Calculated properties

1. amorphous In-Ga-Zn oxide (In:Ga:Zn = 1:1:4), In atom (neighbours O at 2.10, 2.11, 2.12, 2.18 and 2.19 Å; nearest metal Zn at 3.03 Å; 5.19 Å from the defect) at an O vacancy with one H 2.5 Å away (charge 0; as H on metal; the missing O was bonded to 1 In, 1 Ga and 2 Zn; the metals nearest to the vacant site are Ga at 1.8 Å, Zn at 2.1 Å, In at 2.4 Å, Zn at 2.5 Å and Ga at 3.3 Å): r²SCAN (remark: not checked against measurements; a learned potential made the glass; this method's Ga and In couplings were 30 to 70% too small in two measured radicals; the isotropic part lacks core polarization; this form is never the stable one in HSE06) ¹¹⁵In isotropic hyperfine coupling constant 44.3 MHz, weakest principal hyperfine coupling to the indium-115 nucleus 43.0 MHz, intermediate-magnitude principal value of the ¹¹⁵In hyperfine tensor 43.2 MHz, A_max(¹¹⁵In) (hyperfine principal value of largest magnitude) 46.7 MHz
2. InGaZnO4 (amorphous, low density, 5.24 g/cm³), In atom (neighbours O at 2.05, 2.12, 2.23 and 2.26 Å; nearest metal Ga at 3.11 Å; 2.0 Å from the defect) with the most spin in its sphere at an O vacancy with one H 3.9 Å away (charge 0; as H on metal; the missing O was bonded to 1 In, 2 Ga and 1 Zn; the metals nearest to the vacant site are In at 2.0 Å, Zn at 2.3 Å, Zn at 2.4 Å, In at 2.6 Å and Zn at 3.5 Å): LAK on r2SCAN geometries (remark: not checked against measurements; a learned potential made the glass; it may ionize in a larger cell; the isotropic part lacks core polarization; this form is never the stable one in HSE06) ¹¹⁵In isotropic hyperfine coupling constant 3376 MHz, weakest principal hyperfine coupling to the indium-115 nucleus 3307 MHz, intermediate-magnitude principal value of the ¹¹⁵In hyperfine tensor 3313 MHz, A_max(¹¹⁵In) (hyperfine principal value of largest magnitude) 3507 MHz
3. In-Ga-O in the amorphous phase (In:Ga at. ratio 2:1), metal with the most spin at an O vacancy (charge +1): LAK on r2SCAN geometries (remark: not checked against measurements; a learned potential made the glass; the isotropic part lacks core polarization; such forms are almost never the stable ones; most sites may ionize in a larger cell; some sites aren't minima in HSE06) Fermi contact hyperfine constant for ¹¹⁵In, mean of 10 cases where the site is In 2454 MHz, ¹¹⁵In contact hyperfine constant (min over sites where that atom is In, N = 10) 1427 MHz, maximum ¹¹⁵In a_iso across the 10 sites where that metal is indium 4243 MHz, 1σ of the ¹¹⁵In Fermi-contact hyperfine coupling across 10 sites where that is In 941 MHz, ¹¹⁵In Fermi-contact hyperfine coupling, mean of the 6 sites with 4 bonded O 2568 MHz, ¹¹⁵In Fermi-contact hyperfine coupling, mean of the 3 sites with 5 bonded O 2060 MHz
4. In-Ga-O in the amorphous phase (In:Ga at. ratio 1:2), In atom (neighbours O at 2.09, 2.10, 2.18, 2.26 and 2.27 Å; nearest metal Ga at 3.04 Å; 3.14 Å from the defect) at an O vacancy (charge +1; the missing O was bonded to 3 Ga; nearest metals Ga at 1.6 Å, Ga at 1.8 Å, Ga at 2.1 Å, In at 3.1 Å and Ga at 3.6 Å): LAK on r2SCAN geometries (remark: not checked against measurements; a learned potential made the glass; it may ionize in a larger cell; the isotropic part lacks core polarization; this form is never the stable one in HSE06) ¹¹⁵In isotropic hyperfine coupling constant 87.0 MHz, weakest principal hyperfine coupling to the indium-115 nucleus 85.0 MHz, intermediate-magnitude principal value of the ¹¹⁵In hyperfine tensor 85.0 MHz, A_max(¹¹⁵In) (hyperfine principal value of largest magnitude) 90.0 MHz